DFT results

HSE gives CaLa2GeN (P4/mmm, No. 123) (remark: without LO-TO splitting) a highest zone-center phonon frequency of 342 cm⁻¹. MACE-MPA-0 (machine-learned potential) gives Ca2GaSbO6 (I4/m, No. 87) a highest zone-centre vibration of the computed cell of 741.4 cm⁻¹. OFR2 predicts that Zr6NiGa2 (P-62m, No. 189) (P = 2 GPa) has a density of states within about 0.2 eV of the Fermi level of 1.103 states/eV per atom. r2SCAN+SOC gives lithium hexafluoroarsenate(V) (Fm-3m, No. 225) a formation energy of -2.6 eV per atom. HSE gives Mg2Cd2ZnSe5 (Imm2, No. 44) a lowest optical phonon at the zone centre (negative if imaginary) of 40.80 cm⁻¹. HISS+SOC gives NbSbP2O10 (P4mm) (+1.6% biaxial strain in the (001) plane, other dimensions held) a computed smallest direct gap of 3.926 eV. vdW-DF2 predicts that Mg4AlSn (P4/mmm, No. 123) has a density of states within about 0.2 eV of the Fermi level of 0.382 states/eV per atom. r²SCAN gives MgZn7S2O6 (P3m1) a static dielectric constant of 9. GGA-PBEsol predicts that SrAg (R-3m) has a lowest optical phonon at the zone centre (negative if imaginary) of 61.55 cm⁻¹. r²SCAN gives YGe2NbO8 (I-4m2, No. 119) a computed band gap of 3.4 eV. rSCAN predicts that Na2ZnSiSe4 (I-4) has a computed band gap of 2.8 eV. GGA-PBEsol gives Mo5WPt2 (C2/m, No. 12) a density of states within about 0.4 eV of the Fermi level of 0.829 states/eV per atom, a shear modulus (Hill average) of 110.8 GPa, a Young's modulus (Hill average) of 294.2 GPa, a highest zone-centre vibration of the computed cell of 232.6 cm⁻¹, an energy of mixing from Mo3Pt and W3Pt in the P2/m structure of -3.553 meV/atom and a Poisson's ratio (Hill average) of 0.327.